Computed values

WP (tungsten monophosphide) in I4₁md, #109, (110) surface, 6.8 Å film
functional: PBE
calculated band gap: 0.00 eV
lab value: bulk WP (B31, Pnma): band gap 0 eV (a metal, no gap)

Hf₂TiSi₃C₆ in Cm, #8
functional: PBEsol
calculated band gap: 1.10 eV

Al₃As₂Sb in I-4m2, #119, (100) surface, 6.3 Å film
functional: HSE06
calculated band gap: 0.54 eV

InAlSb₂ in I-42d, #122
functional: HSE06@PBE
calculated band gap: 1.21 eV

Zn2SSe in Cm, (010) surface, 7.8 Å film
functional: PBE0@PBE
calculated band gap: 4.19 eV

PtPdSi₂ in Pmc2₁, #26, (110) surface, 9.2 Å film
functional: PBE
calculated band gap: 0.00 eV

Ga2AlAs2Sb in I-4m2, (100) surface, 6.3 Å film
functional: PBE
remark: doubtful: the gap is so narrow that the bands may be crossed or inverted
calculated band gap: 0.07 eV

WMoS₂Te₂ in Cm, #8
functional: HSE06@PBE
calculated band gap: 1.30 eV

CoPd₂Ni in Pmm2, #25
functional: RPBE
calculated band gap: 0.00 eV

Ru4GeB in P4mm
functional: optB86b-vdW
calculated band gap: 0.00 eV

GeTiO3 in R-3, sheet, 2 layers
functional: rVV10
calculated band gap: 1.62 eV

wurtzite gallium monoarsenide in P6₃mc, #186, (11-20) surface, 12.0 Å film
functional: HSE06@PBE
calculated band gap: 1.71 eV
lab value: bulk GaAs (F-43m): band gap 1.43 eV (bulk)

CsSnBr₃ (caesium tin bromide) in R-3m, #166
functional: PBE
calculated band gap: 0.65 eV

Al₂NP in R3m, #160, (11-20) surface, 5.2 Å film
functional: HSE06
calculated band gap: 1.66 eV

Cs₃P₂Br₄Cl₅ in P1, #1
functional: PBEsol+D3(BJ)
calculated band gap: 1.87 eV

NbPS in Immm, #71, (001) surface, 11.9 Å film
functional: r2SCAN+rVV10
calculated band gap: 0.00 eV
lab value: bulk NbPS (Immm): band gap 0 eV (a metal, no gap)